DFT results

r2SCAN gives an O atom (bonded to 1 In and 2 Ga; 2.86 Å from the defect) at an O vacancy holding one H (charge -1; as H on metal; the missing O was bonded to 1 Ga and 2 Zn; nearest metals Ga at 1.8 Å, Zn at 2.1 Å, Zn at 2.6 Å, In at 2.9 Å and Ga at 3.1 Å) in a-InGaZnO4 (low density, 5.53 g/cc) (remark: such values missed their lab check; a learned potential made the glass; the structure isn't a minimum in HSE06; it may ionize in a larger cell; metals trap two of the electrons, and in HSE06 such forms are almost never as stable as charge +1; includes a lasting rearrangement of the glass) a NQCC C_Q for ¹⁷O of 5.26 MHz and a quadrupolar asymmetry of 0.27.